{"compound": "ScAmSe3", "space_group": "Cmcm, orthorhombic", "method": "r2SCAN", "first-neighbor distance r(Sc–Se) [Å]": 2.63, "first-neighbor distance r(Am–Se) [Å]": 2.91}
{"compound": "C4H18Cl2CuN10O2", "space_group": "P-1, triclinic", "method": "r²SCAN+rVV10", "first-neighbor distance r(O–H) [Å]": 0.97, "first-neighbor distance r(N–H) [Å]": 1.01, "first-neighbor distance r(C–N) [Å]": 1.30, "first-neighbor distance r(Cu–N) [Å]": 1.94, "first-neighbor distance r(H–Cl) [Å]": 2.12}
{"compound": "CaLa2Te4", "space_group": "Cmcm, orthorhombic", "method": "r²SCAN+rVV10", "first-neighbor distance r(Ca–Te) [Å]": 3.14, "first-neighbor distance r(La–Te) [Å]": 3.15}
{"compound": "CsTl5Bi2", "space_group": "Immm, orthorhombic", "method": "r²SCAN+rVV10", "first-neighbor distance r(Tl–Bi) [Å]": 3.21, "shortest Tl–Tl bond length [Å]": 3.45, "first-neighbor distance r(Cs–Bi) [Å]": 4.09}
{"compound": "CaCePt4", "space_group": "F-43m, cubic", "method": "r2SCAN", "shortest Pt–Pt bond length [Å]": 2.72, "first-neighbor distance r(Ca–Pt) [Å]": 3.20, "first-neighbor distance r(Ce–Pt) [Å]": 3.20}
{"compound": "ScMgZn", "space_group": "P6_3/mmc, hexagonal", "method": "r2SCAN", "first-neighbor distance r(Sc–Zn) [Å]": 2.76, "shortest Mg–Mg bond length [Å]": 2.92}
{"compound": "Ba2MgNbO6", "space_group": "Fm-3m, cubic", "method": "r2SCAN", "first-neighbor distance r(Nb–O) [Å]": 1.99, "first-neighbor distance r(Mg–O) [Å]": 2.11, "first-neighbor distance r(Ba–O) [Å]": 2.90}
{"compound": "AuAsSe", "space_group": "P21/c", "method": "r²SCAN+rVV10", "first-neighbor distance r(As–Se) [Å]": 2.41, "first-neighbor distance r(Au–As) [Å]": 2.48}
{"compound": "CeMgCl6", "space_group": "C2/m, monoclinic", "method": "r²SCAN+rVV10", "first-neighbor distance r(Mg–Cl) [Å]": 2.49, "first-neighbor distance r(Ce–Cl) [Å]": 2.61}
{"compound": "Al8Ta6O27F", "space_group": "P1, triclinic", "method": "r2SCAN", "first-neighbor distance r(Al–O) [Å]": 1.82, "first-neighbor distance r(Ta–O) [Å]": 1.90, "first-neighbor distance r(Al–F) [Å]": 1.96}
{"compound": "Mg3NiO4", "space_group": "Cmmm", "method": "r²SCAN+U", "first-neighbor distance r(Mg–O) [Å]": 2.08, "first-neighbor distance r(Ni–O) [Å]": 2.11}
{"compound": "Nb3Mo3Si2", "space_group": "R32, rhombohedral", "method": "r2SCAN", "first-neighbor distance r(Nb–Mo) [Å]": 2.49, "first-neighbor distance r(Nb–Si) [Å]": 2.78}
{"compound": "Zr9Ir7In14", "space_group": "Fm-3m, cubic", "method": "r2SCAN", "first-neighbor distance r(Zr–Ir) [Å]": 2.73, "first-neighbor distance r(Ir–In) [Å]": 2.76, "first-neighbor distance r(Zr–In) [Å]": 2.95}
{"compound": "Hf2Cr2Si2C", "space_group": "C2/m, monoclinic", "method": "r2SCAN", "first-neighbor distance r(Cr–C) [Å]": 1.87, "first-neighbor distance r(Cr–Si) [Å]": 2.33, "first-neighbor distance r(Hf–C) [Å]": 2.40}
{"compound": "Y3BS2", "space_group": "Fddd", "method": "r2SCAN", "first-neighbor distance r(Y–B) [Å]": 2.62, "first-neighbor distance r(Y–S) [Å]": 2.76}
{"compound": "CsHg", "space_group": "P-1, triclinic", "method": "r2SCAN", "shortest Hg–Hg bond length [Å]": 3.03, "first-neighbor distance r(Cs–Hg) [Å]": 3.88}
{"compound": "YAu2InGa", "space_group": "P4/nmm, tetragonal", "method": "r2SCAN", "first-neighbor distance r(Au–Ga) [Å]": 2.44, "first-neighbor distance r(Au–In) [Å]": 2.80, "first-neighbor distance r(Y–Ga) [Å]": 3.28}
{"compound": "Sc2AlGe2", "space_group": "P4/mbm, tetragonal", "method": "r2SCAN", "shortest Ge–Ge bond length [Å]": 2.49, "first-neighbor distance r(Al–Ge) [Å]": 2.63, "first-neighbor distance r(Sc–Ge) [Å]": 2.73}
{"compound": "ZrTa3Ga2", "space_group": "Fmm2", "method": "r2SCAN", "shortest Ga–Ga bond length [Å]": 2.58, "first-neighbor distance r(Ta–Ga) [Å]": 2.71, "first-neighbor distance r(Zr–Ga) [Å]": 2.76}
{"compound": "Ca2Pd3Au9", "space_group": "C222, orthorhombic", "method": "r2SCAN", "first-neighbor distance r(Pd–Au) [Å]": 2.71, "shortest Pd–Pd bond length [Å]": 2.71, "shortest Au–Au bond length [Å]": 2.78, "first-neighbor distance r(Ca–Au) [Å]": 2.94}
{"compound": "Li3AgU2Te6", "space_group": "C2/m, monoclinic", "method": "r²SCAN+rVV10", "first-neighbor distance r(Li–Te) [Å]": 2.96, "first-neighbor distance r(U–Te) [Å]": 3.04, "first-neighbor distance r(Ag–Te) [Å]": 3.07}
{"compound": "La4Ag3Ga2", "space_group": "P-3m1", "method": "r2SCAN", "first-neighbor distance r(Ag–Ga) [Å]": 2.76, "first-neighbor distance r(La–Ga) [Å]": 3.15, "first-neighbor distance r(La–Ag) [Å]": 3.21, "shortest La–La bond length [Å]": 3.21}
{"compound": "Ca3Pd2Ge4", "space_group": "C2/m, monoclinic", "method": "r2SCAN", "first-neighbor distance r(Pd–Ge) [Å]": 2.48, "first-neighbor distance r(Ca–Ge) [Å]": 3.05}
{"compound": "Ca2Ru2Si2C", "space_group": "C2/m, monoclinic", "method": "r2SCAN", "first-neighbor distance r(Ru–C) [Å]": 1.86, "first-neighbor distance r(Ru–Si) [Å]": 2.39, "first-neighbor distance r(Ca–C) [Å]": 2.68}
{"compound": "Fe3O4F2", "space_group": "C2/m, monoclinic", "method": "r²SCAN+U", "first-neighbor distance r(Fe–O) [Å]": 1.85, "first-neighbor distance r(Fe–F) [Å]": 1.99}
{"compound": "Ba7In4Ge9", "space_group": "Fmm2, orthorhombic", "method": "r2SCAN", "shortest Ge–Ge bond length [Å]": 2.53, "first-neighbor distance r(In–Ge) [Å]": 2.61, "first-neighbor distance r(Ba–Ge) [Å]": 3.29}
{"compound": "PrV2O6(IO3)", "space_group": "Pbcm, orthorhombic", "method": "r2SCAN", "first-neighbor distance r(V–O) [Å]": 1.64, "first-neighbor distance r(I–O) [Å]": 1.79, "first-neighbor distance r(Pr–O) [Å]": 2.42}
{"compound": "Li3CoFeO5", "space_group": "C2/m", "method": "r²SCAN+U", "first-neighbor distance r(Fe–O) [Å]": 1.85, "first-neighbor distance r(Co–O) [Å]": 1.91, "first-neighbor distance r(Li–O) [Å]": 1.95}
{"compound": "Sr4AuIn", "space_group": "Pnma, orthorhombic", "method": "r2SCAN", "first-neighbor distance r(Sr–Au) [Å]": 3.23, "first-neighbor distance r(Sr–In) [Å]": 3.53}
{"compound": "Sc3ZrIn", "space_group": "C2/m, monoclinic", "method": "r2SCAN", "shortest Zr–Zr bond length [Å]": 2.97, "first-neighbor distance r(Sc–In) [Å]": 3.05}
{"compound": "UIr3B2", "space_group": "P6/mmm, hexagonal", "method": "r2SCAN", "first-neighbor distance r(Ir–B) [Å]": 2.24, "first-neighbor distance r(U–B) [Å]": 3.13}
{"compound": "Ca2HgSn", "space_group": "Fm-3m, cubic", "method": "r2SCAN", "first-neighbor distance r(Ca–Hg) [Å]": 3.31, "first-neighbor distance r(Ca–Sn) [Å]": 3.31}